Formula	Space group	System	Method	Result
AlScY2N4	Pmmm, orthorhombic	-	PET-MAD-S 1.6 (machine-learned potential)	formation energy -1.64 eV per atom
AlZn3Sr2	P-6m2, hexagonal	+1% (11-20) biaxial strain	PET-OMAD-S (machine-learned potential)	atomic volume 24.9 A^3/atom
KGdTe2	R-3m	-	vdW-DF-cx+U	max. atomic spin moment ms 6.883 μB
orthorhombic CuGeO3	Pmma, orthorhombic	under +1.5% shear between [001] and [100]	r²SCAN+D3(BJ)	mean nearest-neighbour distance 1.792 angstrom; distance from copper to the closest atom in its first coordination shell 1.935 angstrom; largest Cu–ligand distance in the first coordination shell 1.938 angstrom